DFT results

## Ti2VGe6 in C222, (001) surface, 6.7 Å film
WC results
vacuum work function: 4.10 eV

## Ti2C in P-3m1, (10-10) surface, 10.5 Å film
vdW-DF3-opt2 results
vacuum work function: 3.09 eV

## rock-salt YS in Fm-3m, (001) surface, 13.6 Å film
LDA results
vacuum work function: 2.73 eV

## Au2In, slab cut parallel to the (101) plane, approximately 9 Å thick, with Sn on the outermost In sites
GGA-PBEsol results
vacuum work function: 4.54 eV

## HfAs in Cmcm, (010) surface, 9.7 Å film
HSE results
vacuum work function: 4.45 eV

## TiAg2Cu3Al4(010) slab in Cm, d_slab = 8.3 Å
GGA-PBEsol results
vacuum work function: 4.32 eV

## Sc2NiGa(110) slab in P4/mmm, d_slab = 9.1 Å
HISS results
vacuum work function: 3.74 eV

## La2C2O(010) slab in C2/c, d_slab = 4.3 Å
HSE12s results
remark: doubtful
vacuum work function: 1.67 eV

## TaAl6, (101) film, about 8 Å thick ({771} on the underlying cubic axes)
r²SCAN results
vacuum work function: 3.99 eV

## Pd8SbP2(100) slab in C2/m, d_slab = 3.5 Å
r²SCAN results
vacuum work function: 4.62 eV

## Ti8Ta6Al(10-11) slab in R-3, d_slab = 11.8 Å
GGA-PBEsol results
vacuum work function: 3.58 eV

## Pt3AgCu8(001) slab in C2/m, d_slab = 6.4 Å
GGA-PBEsol results
remark: doubtful: the cells may differ in a second way, such as a distortion that only some of them made, so their differences needn't come from the stated change
vacuum work function: 5.16 eV

## Au5Ag2Al(100) slab in Pbam, d_slab = 5.6 Å
HSE results
remark: doubtful
vacuum work function: 4.46 eV

## ReCr2O6(100) slab in P42/mnm, d_slab = 6.7 Å
r²SCAN results
vacuum work function: 5.69 eV

## Sc4RhPd3(110) slab in P4/mmm, d_slab = 11.3 Å
mBEEF results
vacuum work function: 3.77 eV

## Sc4RuCu2Ga(10-10) slab in R-3m, d_slab = 6.6 Å
BEEF-vdW results
vacuum work function: 3.64 eV